DFT results

Within HSE12, Mo16AgAu (C2/m) (-0.8% uniaxial strain along [100]) is found to have a calculated electronic band gap of 0.00 eV.
monoclinic Ge$_{6}$SnSi$_{3}$C$_{6}$ (Pm) ((001)-plane biaxial strain: +2%, cell clamped out of plane) was studied in GGA-PBEsol, where its calculated electronic band gap equals 0.23 eV.
Within r2SCAN-L, rhombohedral TiSiC$_{2}$ (R3m) is found to have a calculated electronic band gap of 1.41 eV.
monoclinic Sn$_{2}$MnSe$_{3}$S$_{3}$ (Cm) ((001)-plane biaxial strain: +1.5%, cell clamped out of plane) was studied in HISS, where its calculated electronic band gap equals 0.20 eV.